Computed values

diamond cubic elemental silicon in Fd-3m, No. 227, B-Ga pair (B_Si–Ga_Si), charge -1, spin 1/2, about C3v symmetry, nucleus: Si with 4 Si at 2.36 to 2.40 Å, 3.63 Å from the atom with the most spin, mean of 3 alike by HSE06 (remark: probably depends on the cell's size) → net spin on the atom (in its Voronoi cell) 0.043 electrons, net s spin on the atom (in its PAW sphere) 0.003 electrons, net p spin on the atom (in its PAW sphere) 0.019 electrons, net d spin on the atom (in its PAW sphere) 0.001 electrons